DFT results

| Crystal | Space group | System | Theory | Remark | Result |
|---|---|---|---|---|---|
| amorphous In-Zn oxide (In:Zn = 1:2) | - | H atom (of a hydroxyl; nearest O at 0.986 and 1.85 Å; its O has Zn at 1.98 Å (which has 4 O), Zn at 2.10 Å (5 O), Zn at 2.14 Å (5 O)) at interstitial H (charge -1; as a hydroxyl; nearest metals Zn at 2.3 Å, Zn at 2.6 Å, Zn at 2.6 Å, Zn at 2.6 Å and Zn at 2.7 Å) | LAK on r2SCAN geometries | such values missed their lab check, which had only other elements; a learned potential made the glass; it may ionize in a larger cell; metals trap two of the electrons, and in HSE06 such forms are almost never as stable as charge +1 | nuclear quadrupole coupling constant C_Q of ²H 0.231 MHz; EFG asymmetry parameter η 0.03 |
| Al_6 on ML 1T-PtSe₂ | - | lowest-lying isomer found, unreacted with the support | GGA-PBEsol | the same calculation in r2SCAN+rVV10 missed its lab check; a larger cell may hold a lower, longer shape; rests on an intact structure that is metastable against reacting with the surface | per-atom dissociation energy of the supported cluster into isolated adatoms 0.47 eV; E_form per atom (vs. bulk metal) 1.09 eV; binding energy per atom relative to free atoms (positive = bound) 2.72 eV; fragmentation energy into adsorbed clusters of 4 and 2 atoms 1.03 eV; fragmentation energy into adsorbed clusters of 3 and 3 atoms 1.34 eV |
| Si–Si bond cleavage by water in the Si cluster model Si(OH)₂F-SiH₃ in the aqueous phase | - | associative pathway in pure water, 3 extra explicit H2O | PBE0-D3(BJ)/SMD//B3LYP-D4 | this method missed its lab check; the change with temperature is unreliable | base-10 logarithm of the per-bond Eyring rate (s⁻¹) in neat water at 80 °C -0.5; base-10 logarithm of the per-bond Eyring rate (s⁻¹) in neat water at 160 °C 0.4 |
| amorphous Ga-Zn oxide (Ga:Zn = 1:2) | - | Zn atom (bonded to 5 O; 3.85 Å from the defect) at an O vacancy holding two H (charge +2; as one H on metal and a hydroxyl; the missing O was bonded to 1 Ga and 3 Zn; nearest metals Ga at 1.9 Å, Zn at 1.9 Å, Zn at 2.1 Å, Zn at 2.8 Å and Zn at 3.3 Å) | LAK on r2SCAN geometries | such values missed their lab check; a learned potential made the glass | ⁶⁷Zn quadrupole coupling constant (C_Q) -23.9 MHz |
| β-Si₃N₄(0001) with mixed OH/NH termination (6.0 and 6.0 groups per nm², respectively) | - | reaction Mo(C6H6)2 → Mo(C6H6)* + C6H6, 10 Pa gas pressure, 1.50 nm² cell | transition-state theory on optB88-vdW//r2SCAN+rVV10 | r2SCAN+rVV10 missed its lab check on sticking probabilities; a lower path may exist; a structure isn't fully relaxed; an upper limit; from a constrained structure, not a true saddle; the final products' energy is unknown; the product isn't quite the equation's; the slab has a lower form; with estimated vibrations | log10(net TOF / s⁻¹) at 150 °C, without competing reactions -24.5; log10(net TOF / s⁻¹) at 250 °C, without competing reactions -19.9; log10(net TOF / s⁻¹) at 350 °C, without competing reactions -16.7; log10(net TOF / s⁻¹) at 450 °C, without competing reactions -14.4 |
| gas-phase reaction ZnH(NHtBu) → ZnH(NH2) + Me2C=CH2 | - | - | transition-state theory on CCSD(T)//PBE0-D3(BJ) | not checked against measurements | decadic logarithm of k∞ in s⁻¹ at a temperature of 200 °C -17.3; decadic logarithm of k∞ in s⁻¹ at a temperature of 300 °C -11.9; decadic logarithm of k∞ in s⁻¹ at a temperature of 400 °C -8.1 |
| Cu (copper) | Fm3̄m | (100) biaxial tension, equal in-plane strains, zero out-of-plane normal stress | r²SCAN | - | small-strain biaxial modulus 141 GPa |
| TiAlN2 | I41/amd | Si migration by the vacancy mechanism, an ordered alloy, on N's site, paired with a vacancy of N | PBEsol on r2SCAN geometries | not checked against measurements | impurity–vacancy binding energy (positive if attractive) 0.62 eV |
| HF adsorbed on fluorinated MgO(111), with 13.1 bridging F per nm² | - | coverage 1.09 × 10¹⁴ cm⁻², molecular state | r2SCAN+rVV10 | - | Q_Bader(adsorbate), net -0.01 e; vacuum level shift ΔE_vac due to adsorption 0.64 eV |
| formation of neutral [Ru(C₃H₂O₄)(OH)(H₂O)₃] and H⁺ from the [Ru(C₃H₂O₄)(H₂O)₄]⁺ cation in water | - | ligand, in any protonation state: malonate | PBE0-D3(BJ)/SMD//B3LYP-D4 with 12 explicit outer waters | the same calculation in ωB97M-V/SMD missed its lab check; the method's mean absolute error on like measurements is 2.2 log units | acid dissociation exponent at 25 °C 4.4 |
| a-InGaZnO₄ (cooling rate 3 K/ps) | - | O atom (bonded to 1 In and 3 Zn; 2.79 Å from the defect) at an O vacancy (charge +2; the missing O was bonded to 3 In; nearest metals In at 2.2 Å, In at 2.3 Å, In at 2.4 Å, Zn at 2.8 Å and Ga at 3.4 Å) | r²SCAN | not checked against measurements; a learned potential made the glass; includes a lasting rearrangement of the glass; without the cell's charged background, about 0.2 eV higher per unit of positive charge; with the core hole its sign may differ | initial-state O 1s core-level shift (CLS) from the mean O binding energy in the defect-free film 0.20 eV; initial-state chemical shift of the O 1s XPS binding energy from the same atom's defect-free value 0.53 eV |
| I loss from SiBr₃I* to give SiBr₃* and I* on Si-terminated C49-TiSi₂(021) (a axis shortest, b axis longest) | - | - | harmonic transition-state theory on RPBE//rev-vdW-DF2 | - | log10 of the reverse reaction rate per site in s⁻¹ at unit coverages and 300 °C 2.9; log10 of the reactive sticking coefficient at 300 °C -8.6 |
| rutile germanium dioxide | P4₂/mnm | Ag_Ge center, lowest-energy configuration for each charge state | r²SCAN | not checked against measurements | V_rel (q = 0) 8.5 Å³ |
| Si (silicon) | Fd3̄m | ordered alloy formed by replacing 1 out of every 32 Si atoms with As, I4̄3m Si₃₁As cell, zero net charge, (111)[112̄] shear deformation with all other strains free to relax | r²SCAN | not checked against measurements; earlier instabilities weren't tested | ideal shear strength (ISS) taken as the first peak in true stress 9.06 GPa; critical engineering shear strain at the stress peak 38.5 %; Δτ_ideal/τ_ideal(pure host) -4.2 % |
| zinc-blende silicon carbide | - | Sc_C center, 1×10²⁰ cm⁻³ defects in the +1 charge state, Sc displaced on relaxation into an interstitial–vacancy-like pair, without phonon–carrier scattering | HSE06 (partly with r2SCAN force constants) + T-matrix and Boltzmann transport | the same calculation in r2SCAN missed its lab check on dopants that give free carriers; may not be converged in the phonon mesh; from a small supercell, whose images affect the defect strongly | κL (300 K, defect mass perturbation only) 330 W m⁻¹ K⁻¹ |
| clean α-Al₂O₃(0001) slab | - | O atom (bonded to H and C) of intact adsorbed EtCOOH, areal coverage of 0.73 per square nanometer | HSE06 ΔSCF on r2SCAN+rVV10 geometries | not checked against measurements; at best metastable, as a reacted form is lower; less sure, as electrons probably drifted into a level that the hole pulls down | core-level O 1s binding-energy shift (relative to O bonded to H and C in gaseous EtCOOH) 1.09 eV |
| gaseous ZnCl(NSi2H6) | - | name: chloro(disilylamido)zinc | ωB97M-V//ωB97X-D3(BJ) | - | Zn 4s character of the added electron's orbital in the geometry-optimised anion 56 %; Cl 3p character of the added electron's orbital in the geometry-optimised anion 10 %; N 2p character of the added electron's orbital in the geometry-optimised anion 7 %; added-electron orbital character not attributable to occupied free-atom shells (geometry-optimized anion) 18 %; rms radius of the added electron's orbital at the anion equilibrium geometry 2.0 Å |
| the 180° domain wall on (31-40) in wurtzite CuI | - | an IDB* with a kink every 3½ cells, whose step moves those kinks | HSE06 on r2SCAN+rVV10 geometries | not checked against measurements; small changes of the gap are unreliable | calculated band-gap energy (of a single domain, on the supercell's k-mesh) 2.63 eV; calculated band-gap energy (with the walls, on the supercell's k-mesh) 2.59 eV; VBM shift relative to a single domain -0.04 eV; conduction band minimum relative to that of a single domain -0.09 eV |
| SiHMe(OEt)2 adsorbed on α-cristobalite SiO2(101) with 4.9 single silanols per nm² | - | coverage 0.61 × 10¹⁴ cm⁻², molecular state | r2SCAN+rVV10 | - | surface deformation energy 0.19 eV; E(adsorbate in adsorbed geometry) − E(relaxed free adsorbate) 0.04 eV; adsorbate-surface interaction energy E_int at the adsorbed geometry -1.28 eV; non-local van der Waals contribution to the adsorption energy -0.38 eV |
| an O vacancy near the interface of amorphous HfO2 on amorphous InGaZnO4 | - | 4.0 Å into the amorphous InGaZnO4 from interface 1, at a site bonded to 3 Ga | HISS | one site in one model; the glass itself may hold the carrier; includes a wider rearrangement of the stack; not converged with the cell's size; a lower structure may be missing; the same calculation in HSE06 missed its lab check | (+2/0) charge transition level above the a-InGaZnO₄ VBM 3.47 eV |
| amorphous In-Ga-Zn-O (In:Ga:Zn = 4:2:3) | - | In atom (neighbours O at 2.03, 2.16, 2.28, 2.34 and 2.38 Å; H at 1.87 Å; nearest metal In at 3.17 Å; 1.87 Å from the defect) at interstitial H (charge -1; as H on metal; nearest metals In at 1.9 Å, In at 1.9 Å, Ga at 2.8 Å, Ga at 2.9 Å and In at 3.2 Å) | LAK on r2SCAN geometries | such values missed their lab check, which had only other elements; a learned potential made the glass; usually not the lowest form at this charge; the sign means little, as η is near 1 | quadrupole coupling constant C_Q of ¹¹⁵In -192 MHz; EFG asymmetry parameter η 0.93 |
| CoAl (cobalt aluminide) | Pm3̄m | neutral V_Al center, μ_Al taken from the elemental phase | r2SCAN+rVV10 on rescaled r2SCAN geometries | not checked against measurements; run without spin, though r2SCAN would give the crystal moments | E_f 3.32 eV |
| surface obtained from bare monoclinic HfO₂(1̄11) by removing 5.3 O per nm² and filling the vacated sites with S | - | reaction O(surface) + 1/2 S2(g) → S(surface) + 1/2 O2(g), lateral cell area of 1.31 nm² | HSE06//r2SCAN+rVV10 | not checked against measurements | average reaction energy from zero to this coverage 1.78 eV |
| fourth intermediate in the aqueous cleavage of the Si-O bond of Si(OSiH3)2(OH)-OH (a cluster model of SiO2) by HF with H3O⁺ | - | 3 further explicit waters, etchant at 1 mol/L, its parts already together, associative path; at this point: adduct | B3LYP-D4/C-PCM | - | silicon–oxygen separation along the bond to the leaving group 1.883 Å; new Si–F bond length 1.705 Å; ∠(new ligand–central atom–leaving group) 179 deg |
| gaseous SeCl(NEt2) | - | - | PBE0-D3(BJ) | - | interatomic distance between the central selenium atom and the chlorine atom of the ligand 2.228 Å; interatomic distance between the central selenium atom and the nitrogen atom of the ligand 1.781 Å; intrinsic atomic orbital partial charge on the central selenium 0.41 e; central-atom Se charge from Bader charge analysis 0.69 e |
| Ga dangling bond (backed by two As and one O) with Si in place of the Ga near the interface of Al2O3 on cation-terminated In0.5Ga0.5As(001) | - | 0.4 Å inside In₀.₅Ga₀.₅As from interface 1, the cation-terminated top In₀.₅Ga₀.₅As (001) surface capped by Al₂O₃ | r²SCAN | one site in one model; one charge is only metastable; the same calculation in HSE06 missed its lab check | E(0/-1) − EV, with EV of In₀.₅Ga₀.₅As 2.23 eV |
| Ir(111), with a quarter layer of O in fcc hollows (2×2) | - | O atom (bonded to C and Si, and to Ir of the surface) of intact adsorbed SiMe3(OMe), coverage 0.98 per nm² | PBEsol ΔSCF on r2SCAN+rVV10 geometries | not checked against measurements; a bond of the surface opens | core-level O 1s binding-energy shift (relative to O bonded to C and Si in gaseous SiMe3(OMe), after adding the adsorbate-free surface's work function) -0.16 eV |
| Cl on O's site in amorphous In-Zn oxide (In:Zn = 1:3) | - | charge +1, as a chloride ion, with Cl bonded to Zn at 2.26 Å, Zn at 2.42 Å, In at 2.65 Å, Zn at 2.66 Å, In at 2.77 Å | r²SCAN | a learned potential made the glass | wavenumber of the highest harmonic normal mode of the defect in a frozen host 271 cm⁻¹; Bader charge of that Cl -0.65 e |
| gas-phase dissociative electron attachment e⁻ + MoOCl(OiPr) → MoOCl⁻ + OiPr | - | - | ωB97M-V//ωB97X-D3(BJ) | not checked against measurements; a ground state's spin is unsure | thermodynamic energy threshold E_thr at 0 K 2.66 eV |
| clean TiN (100) facet | - | reaction MoO2Cl2 → MoO2Cl* + Cl* at a full inhibitor layer of pyridine (bound by pyridine → C5H4N* + ½ H2; 4.5 per nm²), less one molecule per cell,, lateral cell area: 1.78 nm² | r2SCAN+rVV10 | not checked against measurements; from a constrained structure, not a true saddle | transition-state energy referenced to the reactants at infinite separation -1.80 eV; transition-state destabilization by the inhibitor (positive if raised), inhibited minus uninhibited surface at their respective best sites 2.15 eV |
| hydrogenated amorphous silicon carbide (SiC:H) with 42% H (modelled as Si40C44H60) | - | reaction Si-H + HCl → Si-Cl + H2 of one molecule with one Si-H bond, at one 1.48 Å bond picked as typical, with the attacked Si bonded to H at 1.48, C at 1.85, C at 1.87 and C at 1.89 Å, and the leaving H to 1 Si | transition-state theory on r2SCAN+rVV10 | not checked against measurements; the glass is a bond-switching model; no tunnelling or back reaction | log10 of the frequency factor in s⁻¹ at 900 °C, zero-point term included 12.5 |
| reaction Mo((CH3)3CN)2(N(CH3)2)2* → Mo((CH3)3CN)2(N(CH3)2)* + N(CH3)2* on Mo(110) precovered with 1.7 N(CH3)2 per nm² | - | simulation cell of 1.75 nm² in the surface plane | RPBE//rev-vdW-DF2 | - | transition-state level on the energy profile, with the gas-phase reactant as zero 1.01 eV; change in apparent activation energy relative to the clean surface, both measured from the gas phase 0.80 eV |